- La1 Na1 Pb2 S4 (I4/mmm), for T = 300 K: r2SCAN+rVV10 frequency at 50% cumulative lattice thermal conductivity 42 1/cm, frequency at 90% cumulative lattice thermal conductivity 159 1/cm
- In1 Se1 (C2/m), for T = 300 K: r2SCAN+rVV10 frequency at 50% cumulative lattice thermal conductivity 32 1/cm, frequency at 90% cumulative lattice thermal conductivity 80 1/cm
- Sr2PtH6 (Cmce), at 300 K: r2SCAN frequency at 50% cumulative lattice thermal conductivity 44 1/cm, frequency at 90% cumulative lattice thermal conductivity 136 1/cm
- MnTaMoO6 (P42nm), at 300 K: r2SCAN+U frequency at 50% cumulative lattice thermal conductivity 66 1/cm, frequency at 90% cumulative lattice thermal conductivity 214 1/cm
- C40 TaGe2, for T = 600 K: r2SCAN frequency at 50% cumulative lattice thermal conductivity 69 1/cm, frequency at 90% cumulative lattice thermal conductivity 145 1/cm
- ZnGa2Se4 (P-42m), at 300 K: r2SCAN frequency at 50% cumulative lattice thermal conductivity 48 1/cm, frequency at 90% cumulative lattice thermal conductivity 92 1/cm
- alpha-Mg2V2O7 (P2_1/c), for T = 300 K: r2SCAN frequency at 50% cumulative lattice thermal conductivity 74 1/cm, frequency at 90% cumulative lattice thermal conductivity 152 1/cm
- CaMg5As4 (P-3m1), at 600 K: r2SCAN frequency at 50% cumulative lattice thermal conductivity 67 1/cm, frequency at 90% cumulative lattice thermal conductivity 174 1/cm
- O4 Ta1 Ti1 (I4_1md), for T = 600 K: r2SCAN+U frequency at 50% cumulative lattice thermal conductivity 69 1/cm, frequency at 90% cumulative lattice thermal conductivity 241 1/cm
- Ni2 O4 Ti1 (Fd-3m), for T = 300 K: r2SCAN+U frequency at 50% cumulative lattice thermal conductivity 73 1/cm, frequency at 90% cumulative lattice thermal conductivity 189 1/cm
- Cl6 Cs2 Pb1 (Fm-3m), for T = 300 K: r2SCAN+rVV10 frequency at 50% cumulative lattice thermal conductivity 27 1/cm, frequency at 90% cumulative lattice thermal conductivity 67 1/cm
- Zn2Fe3RhO8 (R-3m), at 300 K: r2SCAN+U frequency at 50% cumulative lattice thermal conductivity 64 1/cm, frequency at 90% cumulative lattice thermal conductivity 155 1/cm
- Fe1 Se2 V1 (P-4m2), for T = 600 K: r2SCAN+rVV10 frequency at 50% cumulative lattice thermal conductivity 48 1/cm, frequency at 90% cumulative lattice thermal conductivity 119 1/cm
- Y3AlO6 (R-3), at 600 K: r2SCAN frequency at 50% cumulative lattice thermal conductivity 73 1/cm, frequency at 90% cumulative lattice thermal conductivity 185 1/cm
- alpha-Ta5Si3, for T = 600 K: r2SCAN frequency at 50% cumulative lattice thermal conductivity 70 1/cm, frequency at 90% cumulative lattice thermal conductivity 157 1/cm
- Cl3 Mg1 Na1 (R-3), for T = 300 K: r2SCAN frequency at 50% cumulative lattice thermal conductivity 49 1/cm, frequency at 90% cumulative lattice thermal conductivity 141 1/cm
- BeGeAsP (I212121), at 600 K: r2SCAN frequency at 50% cumulative lattice thermal conductivity 68 1/cm, frequency at 90% cumulative lattice thermal conductivity 111 1/cm
- B1 Fe1 O4 Pb1 (Pnma), for T = 600 K: r2SCAN+U frequency at 50% cumulative lattice thermal conductivity 40 1/cm, frequency at 90% cumulative lattice thermal conductivity 242 1/cm
- Ga1 In1 O4 Zn1 (R3m), for T = 600 K: r2SCAN frequency at 50% cumulative lattice thermal conductivity 63 1/cm, frequency at 90% cumulative lattice thermal conductivity 184 1/cm
- F4 Na2 O1 V1 (C2/c), for T = 300 K: r2SCAN+U frequency at 50% cumulative lattice thermal conductivity 46 1/cm, frequency at 90% cumulative lattice thermal conductivity 209 1/cm
- cubic FeSe2, for T = 300 K: r2SCAN frequency at 50% cumulative lattice thermal conductivity 109 1/cm, frequency at 90% cumulative lattice thermal conductivity 205 1/cm
- AgAlGeTe4 (I-4), at 300 K: r2SCAN+rVV10 frequency at 50% cumulative lattice thermal conductivity 28 1/cm, frequency at 90% cumulative lattice thermal conductivity 51 1/cm
- perovskite YGaO3 (Pnma), for T = 300 K: r2SCAN frequency at 50% cumulative lattice thermal conductivity 77 1/cm, frequency at 90% cumulative lattice thermal conductivity 226 1/cm
- As2 Ba1 Ge1 (I-42d), for T = 300 K: r2SCAN+rVV10 frequency at 50% cumulative lattice thermal conductivity 36 1/cm, frequency at 90% cumulative lattice thermal conductivity 123 1/cm
- Be1 La3 S7 Sc1 (P6_3), for T = 300 K: r2SCAN frequency at 50% cumulative lattice thermal conductivity 39 1/cm, frequency at 90% cumulative lattice thermal conductivity 177 1/cm
- SrY2O4 (Pnma), at 300 K: r2SCAN frequency at 50% cumulative lattice thermal conductivity 71 1/cm, frequency at 90% cumulative lattice thermal conductivity 193 1/cm
- Ca1 O4 Ru1 (Pbcn), for T = 300 K: r2SCAN frequency at 50% cumulative lattice thermal conductivity 65 1/cm, frequency at 90% cumulative lattice thermal conductivity 200 1/cm
- hexagonal LaBr3, for T = 300 K: r2SCAN+rVV10 frequency at 50% cumulative lattice thermal conductivity 42 1/cm, frequency at 90% cumulative lattice thermal conductivity 117 1/cm
- As1 P3 Sn2 Zn2 (C2), for T = 300 K: r2SCAN frequency at 50% cumulative lattice thermal conductivity 43 1/cm, frequency at 90% cumulative lattice thermal conductivity 94 1/cm
- Bi1 Se2 (C2/m), for T = 600 K: r2SCAN+rVV10 frequency at 50% cumulative lattice thermal conductivity 26 1/cm, frequency at 90% cumulative lattice thermal conductivity 75 1/cm
- Ba2BeP2 (Ibam), at 300 K: r2SCAN+rVV10 frequency at 50% cumulative lattice thermal conductivity 46 1/cm, frequency at 90% cumulative lattice thermal conductivity 104 1/cm
- As1 La1 O3 (P2_1/c), for T = 300 K: r2SCAN frequency at 50% cumulative lattice thermal conductivity 48 1/cm, frequency at 90% cumulative lattice thermal conductivity 148 1/cm